Calculated properties

- trigonal PbSn₂S₃(10-10) surface (space group P-3m1), 10.8 Å film: PBE mean distance to the nearest neighbour 2.698 Å, distance between the film's outermost nuclei 9.550 Å, shortest distance between two atoms 2.569 Å
- ZrSeTe (space group R3m), sheet, 3 layers: PBE+D3(BJ) mean distance to the nearest neighbour 2.768 Å, height between the outermost atoms 16.91 Å, mean spacing of the layers 6.678 Å
- Bi2InSbTe6 (space group Cm), sheet, 1 layer: PBE+D3(BJ) mean distance to the nearest neighbour 3.005 Å, height between the outermost atoms 7.476 Å, lattice constant a 4.303 Å, lattice constant b 7.432 Å
- orthorhombic Sn₈AuPt(010) surface (space group C222), 17.6 Å film: PBE mean distance to the nearest neighbour 2.819 Å, distance between the film's outermost nuclei 14.54 Å, shortest distance between two atoms 2.767 Å
- monoclinic AlInCu₂O₄(010) surface (space group C2/m), 7.6 Å film: PBEsol mean distance to the nearest neighbour 1.864 Å, distance between the film's outermost nuclei 6.361 Å, shortest distance between two atoms 1.761 Å
- MoPt2-type Pt₂V(001) surface (space group Immm), 8.4 Å film: PBE mean distance to the nearest neighbour 2.687 Å, distance between the film's outermost nuclei 6.846 Å, shortest distance between two atoms 2.687 Å
- monoclinic Sn₂Zn₂Ni₃(001) surface (space group C2/m), 9.4 Å film: PBEsol mean distance to the nearest neighbour 2.444 Å, distance between the film's outermost nuclei 7.824 Å, shortest distance between two atoms 2.342 Å
- orthorhombic NiPdSi₂(100) surface (space group Pmn2₁), 10.2 Å film: PBEsol mean distance to the nearest neighbour 2.297 Å, distance between the film's outermost nuclei 8.383 Å, shortest distance between two atoms 2.204 Å
- cubic CaB₆(110) surface (space group Pm-3m), 11.7 Å film: r2SCAN mean distance to the nearest neighbour 1.853 Å, distance between the film's outermost nuclei 10.50 Å, shortest distance between two atoms 1.635 Å
- orthorhombic Ta₂O₅(010) surface (space group Pmmn), 6.5 Å film: PBEsol mean distance to the nearest neighbour 1.926 Å, distance between the film's outermost nuclei 4.524 Å, shortest distance between two atoms 1.879 Å
- monoclinic W₂SSe₃ (space group P2/m), 2D form, 2 layers: PBE+D3(BJ) mean distance to the nearest neighbour 2.472 Å, height between the outermost atoms 9.861 Å, mean spacing of the layers 6.396 Å
- Ta4Se5S3, sheet: PBEsol mean distance to the nearest neighbour 2.504 Å, height between the outermost atoms 3.475 Å, lattice constant a 6.763 Å, lattice constant b 11.69 Å, mean distance from S to its 3 nearest neighbours 2.445 Å, mean distance from Se to its 3 nearest neighbours 2.597 Å
- orthorhombic Mo₃TiCN(100) surface (space group Imm2), 6.4 Å film: PBE mean distance to the nearest neighbour 2.056 Å, distance between the film's outermost nuclei 4.534 Å, shortest distance between two atoms 1.983 Å
- Mo (space group Im-3m), (111) surface, 12.8 Å film: PBE mean distance to the nearest neighbour 2.622 Å, distance between the film's outermost nuclei 11.34 Å, shortest distance between two atoms 2.474 Å
- hexagonal CuNi(11-20) surface (space group P-6m2), 4.9 Å film: PBEsol mean distance to the nearest neighbour 2.381 Å, distance between the film's outermost nuclei 3.632 Å, shortest distance between two atoms 2.348 Å
- trigonal Ga₂InPAs₂(11-20) surface (space group P3m1), 4.0 Å film: PBEsol mean distance to the nearest neighbour 2.386 Å, distance between the film's outermost nuclei 2.895 Å, shortest distance between two atoms 2.290 Å
- monoclinic TiSiGe(001) surface (space group P2/c), 6.0 Å film: PBEsol mean distance to the nearest neighbour 2.501 Å, distance between the film's outermost nuclei 5.173 Å, shortest distance between two atoms 2.445 Å
- HfPtGe2 (space group Pmn21), (100) surface, 5.7 Å film: PBEsol mean distance to the nearest neighbour 2.591 Å, distance between the film's outermost nuclei 4.440 Å, shortest distance between two atoms 2.404 Å
- rhombohedral CdPbTe₂(11-20) surface (space group R-3m), 8.8 Å film: PBEsol mean distance to the nearest neighbour 2.850 Å, distance between the film's outermost nuclei 7.396 Å, shortest distance between two atoms 2.776 Å
- hexagonal CuCaP(11-20) surface (space group P6₃/mmc), 4.0 Å film: r2SCAN mean distance to the nearest neighbour 2.402 Å, distance between the film's outermost nuclei 1.853 Å, shortest distance between two atoms 2.204 Å
- trigonal Cu₅Pt(10-10) surface (space group P-3m1), 6.8 Å film: PBEsol mean distance to the nearest neighbour 2.474 Å, distance between the film's outermost nuclei 5.652 Å, shortest distance between two atoms 2.436 Å
- tetragonal Ru₃Ta₂Ti(101) surface (space group P4/mmm), 5.8 Å film: PBEsol mean distance to the nearest neighbour 2.508 Å, distance between the film's outermost nuclei 4.695 Å, shortest distance between two atoms 2.467 Å
- δ1-MoN(11-20) surface, 8.6 Å film: PBE mean distance to the nearest neighbour 2.125 Å, distance between the film's outermost nuclei 7.066 Å, shortest distance between two atoms 2.085 Å
- trigonal NiFeMn(11-20) surface (space group P3m1), 3.6 Å film: PBEsol (remark: doubtful) mean distance to the nearest neighbour 2.235 Å, distance between the film's outermost nuclei 2.310 Å, shortest distance between two atoms 2.122 Å